Within PBE+D3(BJ), ordered WS$_{0.5}$Se$_{1.5}$ [P2/m, monoclinic] (ε$_{biax}$ = +2% in the (001) plane) is found to have a volume of 19.9 Å³/atom.
Within PET-OMAD-S (machine-learned potential), IrCu$_{3}$Al$_{8}$ [C222, orthorhombic] (ε$_{biax}$ = +3% in the (010) plane) is found to have an energy relative to the unstrained cell of 11.29 meV/atom and a mean in-plane stress, positive in tension of 3.890 GPa.
Within PBEsol, CuSe [P63mc] (remark: doubtful) is found to have a density of 6.017 g/cm³. Measurements on CuSe (P63/mmc) find a density of 6 g/cm³.
Within PBE+D3(BJ), HfTe$_{2}$ [P$\bar{3}$m1, trigonal] (-1.5% axial strain in the [1$\bar{1}$00] direction) is found to have a mean transverse strain of 0.284 %.
InTe [I4/mcm, tetragonal] (ε$_{biax}$ = +1% in the (001) plane) was studied in PBEsol (remark: without LO-TO splitting), where its highest zone-center phonon frequency equals 183 cm-1.
RuNiPt$_{2}$ [P4/mmm, tetragonal] (constrained to the RuNiCu$_{2}$ lattice) was studied in PBEsol, where its calculated band gap equals 0.00 eV.
Within EAM (force field), Co$_{2}$AgPd [P$\bar{6}$m2, hexagonal] (+0.8% axial strain in the [1$\bar{1}$00] direction) is found to have a volume of 13.8 Å³/atom.
Within PBE, CdZnTe2 [P-4m2] (-2.4% biaxial strain in the (110) plane) is found to have a mean electron effective mass of 0.08 m_e.